First-principles data

When MoSr₃O₆ [R-3] (for T = 600 K) is calculated with DFT (r2SCAN), the cubic-to-harmonic force ratio in percent at classical thermal displacements is 23, the percentage contribution of four-phonon processes to the scattering of heat-carrying phonons is 9 and the percent of lattice heat conduction due to interband phonon tunneling is 19.
When AlSb [P4₂/mnm] (for T = 300 K) is calculated with r²SCAN+rVV10, the cubic-to-harmonic force ratio in percent at classical thermal displacements is 18, the percentage contribution of four-phonon processes to the scattering of heat-carrying phonons is 12 and the percent of lattice heat conduction due to interband phonon tunneling is 0.00.
We ran r²SCAN+rVV10 on MgSnAsP [I212121] (at 600 K) and found that its cubic-to-harmonic force ratio in percent at classical thermal displacements is 26, its percentage contribution of four-phonon processes to the scattering of heat-carrying phonons is 17 and its percent of lattice heat conduction due to interband phonon tunneling is 2.
We ran DFT (r2SCAN) on β-Ba₃YB₃O₉ (for T = 600 K) and found that its cubic-to-harmonic force ratio in percent at classical thermal displacements is 19, its percentage contribution of four-phonon processes to the scattering of heat-carrying phonons is 15 and its percent of lattice heat conduction due to interband phonon tunneling is 42.